{"formula": "O3* on CH2CHCH2-precovered Rh(111), 2.0 CH2CHCH2 nm⁻²", "case": "surface cell area 1.01 nm²", "xc": "rev-vdW-DF2", "remark": "a stray imaginary mode, so a lower structure may lie near; an adsorbed state may be short-lived; it may split as it lands", "shortest bond from adsorbate O to surface Rh [Å]": 1.99, "O-O bond length within the adsorbate [Å]": 1.48}